We ran LAK on r2SCAN geometries on an O atom (bonded to 1 In and 3 Zn; 3.44 Å from the defect) at an O vacancy (charge 0; the missing O was bonded to 2 Ga and 1 Zn; nearest metals Ga at 1.3 Å, Zn at 1.9 Å, Ga at 2.5 Å, Ga at 3.1 Å and Zn at 3.4 Å) in amorphous InGaZnO4 (remark: such values missed their lab check; a learned potential made the glass) and found that its ¹⁷O quadrupole coupling constant (C_Q) is -2.67 MHz.

We ran HSE06 on r2SCAN geometries on an O atom (bonded to 2 In, 1 Ga and 1 Zn; 3.32 Å from the defect) at an O vacancy (charge +2; the missing O was bonded to 4 In; nearest metals In at 1.8 Å, In at 2.2 Å, In at 2.2 Å, In at 2.8 Å and In at 3.6 Å) in non-crystalline In–Ga–Zn oxide with [In]:[Ga]:[Zn] = 5:1:6 (remark: such values missed their lab check; a learned potential made the glass; includes a lasting rearrangement of the glass) and found that its ¹⁷O quadrupole coupling constant (C_Q) is -3.50 MHz.

We ran r2SCAN with semicore states on an O atom (bonded to 2 In, 1 Ga and 1 Zn at 1.88 to 2.21 Å) in non-crystalline In–Ga–Zn oxide with [In]:[Ga]:[Zn] = 2:1:1 (defect-free, melt-quenched sample 4) (remark: such values missed their lab check; a learned potential made the glass) and found that its ¹⁷O quadrupole coupling constant (C_Q) is 3.11 MHz.

When an O atom (bonded to 3 Ga; 2.50 Å from the defect) at an O vacancy holding one H (charge -1; as H on metal; the missing O was bonded to 2 In and 1 Ga; nearest metals Ga at 1.5 Å, In at 2.0 Å, In at 2.4 Å, Ga at 3.0 Å and Ga at 3.4 Å) in amorphous ternary oxide containing indium and gallium in a mole ratio of 1 to 2 is calculated with DFT (r2SCAN) (remark: such values missed their lab check; a learned potential made the glass; metals trap two of the electrons, and in HSE06 such forms are almost never as stable as charge +1), the ¹⁷O quadrupole coupling constant (C_Q) is 6.23 MHz and the quadrupole asymmetry parameter η is 0.08.

When an O atom (bonded to 3 In and 1 Ga; 3.20 Å from the defect) at an O vacancy (charge +2; the missing O was bonded to 3 In and 1 Ga; nearest metals In at 2.4 Å, In at 2.4 Å, In at 2.7 Å, Ga at 3.0 Å and Ga at 3.5 Å) in amorphous In-Ga oxide (In:Ga = 3:1) is calculated with DFT (r2SCAN) (remark: such values missed their lab check; a learned potential made the glass; includes a lasting rearrangement of the glass), the ¹⁷O quadrupole coupling constant (C_Q) is -2.94 MHz and the quadrupole asymmetry parameter η is 0.68.

When an O atom (bonded to 1 Ga and 2 Zn at 1.81 to 2.05 Å) in non-crystalline In–Ga–Zn oxide with [In]:[Ga]:[Zn] = 1:1:2 (defect-free, melt-quenched sample 3) is calculated with r2SCAN with semicore states (remark: such values missed their lab check; a learned potential made the glass), the ¹⁷O quadrupole coupling constant (C_Q) is -3.36 MHz.

We ran DFT (r2SCAN) on an O atom (bonded to 1 In and 3 Zn; 2.86 Å from the defect) at an O vacancy holding one H (charge +1; as H on metal; the missing O was bonded to 4 Zn; nearest metals Zn at 2.1 Å, Zn at 2.3 Å, Zn at 2.4 Å, Zn at 2.6 Å and Zn at 3.3 Å) in amorphous In-Ga-Zn oxide (In:Ga:Zn = 1:1:4) (remark: such values missed their lab check; a learned potential made the glass; includes a lasting rearrangement of the glass) and found that its ¹⁷O quadrupole coupling constant (C_Q) is 2.29 MHz and its quadrupole asymmetry parameter η is 0.44.

When an O atom (bonded to 1 In and 2 Ga; 3.48 Å from the defect) at an O vacancy holding one H (charge -1; as H on metal; the missing O was bonded to 3 Ga; nearest metals Ga at 1.9 Å, Ga at 2.0 Å, Ga at 2.6 Å, Ga at 3.2 Å and Ga at 3.4 Å) in amorphous ternary oxide containing indium and gallium in a mole ratio of 1 to 5 is calculated with LAK on r2SCAN geometries (remark: such values missed their lab check; a learned potential made the glass; metals trap two of the electrons, and in HSE06 such forms are almost never as stable as charge +1), the ¹⁷O quadrupole coupling constant (C_Q) is 5.08 MHz.

When an O atom (bonded to 3 Ga; 3.17 Å from the defect) at interstitial H (charge +1; as a hydroxyl; nearest metals Ga at 2.4 Å, Ga at 2.6 Å, Ga at 2.6 Å, Ga at 3.1 Å and Ga at 3.4 Å) in amorphous Ga2O3 is calculated with DFT (r2SCAN) (remark: such values missed their lab check; a learned potential made the glass; includes a lasting rearrangement of the glass), the ¹⁷O quadrupole coupling constant (C_Q) is 5.06 MHz and the quadrupole asymmetry parameter η is 0.07.

We ran r2SCAN with semicore states on an O atom (bonded to 2 In and 1 Ga at 1.88 to 2.14 Å) in amorphous In-Ga oxide (In:Ga = 1:1) (defect-free, quenched sample 3) (remark: such values missed their lab check; a learned potential made the glass) and found that its ¹⁷O quadrupole coupling constant (C_Q) is 5.66 MHz.

We ran HSE06 on r2SCAN geometries on an O atom (bonded to 2 Ga and 2 Zn; 2.77 Å from the defect) at an O vacancy holding one H (charge -1; as H on metal; the missing O was bonded to 1 In and 2 Ga; nearest metals Ga at 1.8 Å, Ga at 2.0 Å, Ga at 2.8 Å, In at 3.0 Å and Zn at 3.3 Å) in non-crystalline In–Ga–Zn oxide with [In]:[Ga]:[Zn] = 1:3:2 (remark: such values missed their lab check; a learned potential made the glass; metals trap two of the electrons, and in HSE06 such forms are almost never as stable as charge +1; includes a lasting rearrangement of the glass) and found that its ¹⁷O quadrupole coupling constant (C_Q) is 3.52 MHz.

We ran DFT (r2SCAN) on an O atom (bonded to 3 In at 2.07 to 2.19 Å) in amorphous In2O3 (defect-free, quenched sample 4) (remark: such values missed their lab check; a learned potential made the glass) and found that its ¹⁷O quadrupole coupling constant (C_Q) is 6.00 MHz and its quadrupole asymmetry parameter η is 0.48.

When an O atom (bonded to 2 In and 2 Ga at 1.86 to 2.49 Å) in non-crystalline In–Ga–Zn oxide with [In]:[Ga]:[Zn] = 3:2:1 (defect-free, melt-quenched sample 1) is calculated with DFT (r2SCAN) (remark: such values missed their lab check; a learned potential made the glass; the sign means little, as η is near 1), the ¹⁷O quadrupole coupling constant (C_Q) is -3.11 MHz and the quadrupole asymmetry parameter η is 0.99.

We ran DFT (r2SCAN) on an O atom (bonded to 2 In and 1 Ga; 3.73 Å from the defect) at interstitial H (charge +1; as a hydroxyl; nearest metals Ga at 2.4 Å, In at 2.6 Å, In at 2.7 Å, In at 3.0 Å and Ga at 3.3 Å) in non-crystalline In–Ga–Zn oxide with [In]:[Ga]:[Zn] = 2:2:1 (remark: such values missed their lab check; a learned potential made the glass; includes a lasting rearrangement of the glass) and found that its ¹⁷O quadrupole coupling constant (C_Q) is 4.59 MHz and its quadrupole asymmetry parameter η is 0.37.

When an O atom (bonded to 2 In and 2 Zn at 1.92 to 2.43 Å) in non-crystalline In–Ga–Zn oxide with [In]:[Ga]:[Zn] = 10:1:1 (defect-free, melt-quenched sample 2) is calculated with DFT (r2SCAN) (remark: such values missed their lab check; a learned potential made the glass), the ¹⁷O quadrupole coupling constant (C_Q) is 2.98 MHz and the quadrupole asymmetry parameter η is 0.89.

We ran LAK on r2SCAN geometries on an O atom (bonded to 1 In, 1 Ga and 1 Zn; to 1 In, 2 Ga and 1 Zn without the defect; 1.95 Å from the defect) at an O vacancy (charge +2; the missing O was bonded to 2 Ga and 1 Zn; nearest metals Zn at 1.6 Å, Ga at 2.4 Å, Ga at 2.7 Å, Zn at 3.5 Å and Ga at 3.5 Å) in amorphous In-Ga-Zn oxide (In:Ga:Zn = 2:3:1) (remark: such values missed their lab check; a learned potential made the glass) and found that its ¹⁷O quadrupole coupling constant (C_Q) is 4.14 MHz.

When an O atom (bonded to 4 In; 3.42 Å from the defect) at an O vacancy (charge 0; the missing O was bonded to 2 In and 1 Ga; nearest metals In at 1.7 Å, In at 1.7 Å, Ga at 2.6 Å, Ga at 3.1 Å and Ga at 3.3 Å) in amorphous ternary oxide containing indium and gallium in a mole ratio of 2 to 1 is calculated with DFT (r2SCAN) (remark: such values missed their lab check; a learned potential made the glass; it may ionize in a larger cell), the ¹⁷O quadrupole coupling constant (C_Q) is -1.29 MHz and the quadrupole asymmetry parameter η is 0.83.

When an O atom (bonded to 2 In and 1 Zn at 1.92 to 2.11 Å) in non-crystalline In–Ga–Zn oxide with [In]:[Ga]:[Zn] = 3:1:2 (defect-free, melt-quenched sample 5) is calculated with r2SCAN with semicore states (remark: such values missed their lab check; a learned potential made the glass), the ¹⁷O quadrupole coupling constant (C_Q) is 5.45 MHz.

When an O atom (bonded to 3 Ga; 3.37 Å from the defect) at an O vacancy holding two H (charge +2; as one H on metal and a hydroxyl; the missing O was bonded to 1 Ga and 3 Zn; nearest metals Ga at 1.9 Å, Zn at 1.9 Å, Zn at 2.1 Å, Zn at 2.8 Å and Zn at 3.3 Å) in amorphous ternary oxide containing gallium and zinc in a mole ratio of 1 to 2 is calculated with LAK on r2SCAN geometries (remark: such values missed their lab check; a learned potential made the glass), the ¹⁷O quadrupole coupling constant (C_Q) is 4.84 MHz.

When an O atom (bonded to 1 In, 1 Ga and 1 Zn at 1.84 to 2.05 Å) in non-crystalline In–Ga–Zn oxide with [In]:[Ga]:[Zn] = 1:3:6 (defect-free, melt-quenched sample 2) is calculated with LAK on r2SCAN geometries (remark: such values missed their lab check; a learned potential made the glass), the ¹⁷O quadrupole coupling constant (C_Q) is 5.15 MHz.

When an O atom (bonded to 1 In and 3 Zn; 2.62 Å from the defect) at an O vacancy holding one H (charge -1; as H on metal; the missing O was bonded to 3 In and 1 Zn; nearest metals Zn at 1.8 Å, In at 1.8 Å, In at 2.2 Å, Zn at 2.9 Å and In at 3.2 Å) in amorphous ternary oxide containing indium and zinc in a mole ratio of 2 to 1 is calculated with LAK on r2SCAN geometries (remark: such values missed their lab check; a learned potential made the glass; it may ionize in a larger cell; metals trap two of the electrons, and in HSE06 such forms are almost never as stable as charge +1; the sign means little, as η is near 1), the ¹⁷O quadrupole coupling constant (C_Q) is -1.91 MHz.

We ran HSE06 on r2SCAN geometries on an O atom (bonded to 1 In, 1 Ga and 1 Zn; 3.68 Å from the defect) at an O vacancy (charge +2; the missing O was bonded to 2 In and 2 Zn; nearest metals Zn at 2.3 Å, In at 2.5 Å, Zn at 2.6 Å, In at 3.1 Å and In at 3.3 Å) in non-crystalline In–Ga–Zn oxide with [In]:[Ga]:[Zn] = 4:2:3 (remark: such values missed their lab check; a learned potential made the glass) and found that its ¹⁷O quadrupole coupling constant (C_Q) is 5.13 MHz.

When an O atom (bonded to 2 In and 2 Ga; 2.86 Å from the defect) at an O vacancy holding one H (charge -1; as H on metal; the missing O was bonded to 3 In and 1 Ga; nearest metals In at 1.6 Å, In at 1.7 Å, In at 2.5 Å, In at 3.3 Å and In at 3.4 Å) in non-crystalline In–Ga–Zn oxide with [In]:[Ga]:[Zn] = 4:1:1 is calculated with DFT (r2SCAN) (remark: such values missed their lab check; a learned potential made the glass; it may ionize in a larger cell; metals trap two of the electrons, and in HSE06 such forms are almost never as stable as charge +1), the ¹⁷O quadrupole coupling constant (C_Q) is 3.81 MHz and the quadrupole asymmetry parameter η is 0.42.

When an O atom (bonded to 2 In and 2 Zn at 2.01 to 2.27 Å) in amorphous ternary oxide containing indium and zinc in a mole ratio of 1 to 5 (defect-free, melt-quenched sample 1) is calculated with HSE06 on r2SCAN geometries (remark: such values missed their lab check; a learned potential made the glass), the ¹⁷O quadrupole coupling constant (C_Q) is -3.07 MHz.

When an O atom (bonded to 3 Zn; 3.62 Å from the defect) at an O vacancy holding one H (charge +1; as H on metal; the missing O was bonded to 2 In and 1 Zn; nearest metals Zn at 1.9 Å, In at 1.9 Å, In at 2.1 Å, Zn at 3.4 Å and Zn at 3.5 Å) in amorphous ternary oxide containing indium and zinc in a mole ratio of 1 to 1 is calculated with DFT (r2SCAN) (remark: such values missed their lab check; a learned potential made the glass), the ¹⁷O quadrupole coupling constant (C_Q) is 4.34 MHz and the quadrupole asymmetry parameter η is 0.58.

When an O atom (bonded to 3 In; 1.88 Å from the defect) at interstitial H (charge +1; as a hydroxyl; nearest metals In at 2.6 Å, In at 2.7 Å, In at 2.9 Å, In at 3.0 Å and In at 3.2 Å) in amorphous ternary oxide containing indium and zinc in a mole ratio of 5 to 1 is calculated with DFT (r2SCAN) (remark: such values missed their lab check; a learned potential made the glass), the ¹⁷O quadrupole coupling constant (C_Q) is -2.89 MHz and the quadrupole asymmetry parameter η is 0.76.

When an O atom (bonded to 3 In and 1 Ga at 1.93 to 2.35 Å) (the higher in coupling of 2 such) in non-crystalline In–Ga–Zn oxide with [In]:[Ga]:[Zn] = 3:1:1 (defect-free, melt-quenched sample 2) is calculated with r2SCAN with semicore states (remark: such values missed their lab check; a learned potential made the glass; the sign means little, as η is near 1), the ¹⁷O quadrupole coupling constant (C_Q) is 1.11 MHz.

We ran LAK on r2SCAN geometries on an O atom (bonded to 2 In and 1 Zn; 3.63 Å from the defect) at an O vacancy (charge 0; the missing O was bonded to 2 In and 2 Zn; nearest metals Zn at 1.7 Å, In at 1.8 Å, In at 2.1 Å, Zn at 2.9 Å and Zn at 3.5 Å) in amorphous In-Zn oxide (In:Zn = 1:2) (remark: such values missed their lab check; a learned potential made the glass; it may ionize in a larger cell) and found that its ¹⁷O quadrupole coupling constant (C_Q) is 3.24 MHz.

When an O atom (bonded to 3 In; 2.86 Å from the defect) at an O vacancy holding two H (charge +2; as one H on metal and a hydroxyl; the missing O was bonded to 3 In and 1 Zn; nearest metals In at 2.1 Å, In at 2.1 Å, In at 2.6 Å, Zn at 2.7 Å and In at 3.6 Å) in non-crystalline In–Ga–Zn oxide with [In]:[Ga]:[Zn] = 5:1:3 is calculated with DFT (r2SCAN) (remark: such values missed their lab check; a learned potential made the glass; includes a lasting rearrangement of the glass), the ¹⁷O quadrupole coupling constant (C_Q) is 5.82 MHz and the quadrupole asymmetry parameter η is 0.44.

When an O atom (bonded to 4 In; 3.16 Å from the defect) at interstitial H (charge +1; as a hydroxyl; nearest metals Ga at 2.3 Å, Ga at 2.5 Å, Zn at 2.7 Å, Ga at 3.3 Å and In at 3.3 Å) in non-crystalline In–Ga–Zn oxide with [In]:[Ga]:[Zn] = 2:1:2 is calculated with HSE06 on r2SCAN geometries (remark: such values missed their lab check; a learned potential made the glass; includes a lasting rearrangement of the glass), the ¹⁷O quadrupole coupling constant (C_Q) is -1.23 MHz.

We ran LAK on r2SCAN geometries on an O atom (bonded to 3 Zn; 3.00 Å from the defect) at an O vacancy holding one H (charge +1; as H on metal; the missing O was bonded to 1 In, 2 Ga and 1 Zn; nearest metals Zn at 1.9 Å, In at 2.0 Å, Ga at 2.4 Å, Ga at 2.9 Å and Ga at 3.2 Å) in non-crystalline In–Ga–Zn oxide with [In]:[Ga]:[Zn] = 1:2:1 (remark: such values missed their lab check; a learned potential made the glass; includes a lasting rearrangement of the glass) and found that its ¹⁷O quadrupole coupling constant (C_Q) is 3.04 MHz.

When an O atom (bonded to 4 Zn at 1.92 to 2.15 Å) in amorphous Ga-Zn oxide (Ga:Zn = 1:5) (defect-free, quenched sample 1) is calculated with r2SCAN with semicore states (remark: such values missed their lab check; a learned potential made the glass), the ¹⁷O quadrupole coupling constant (C_Q) is 2.85 MHz.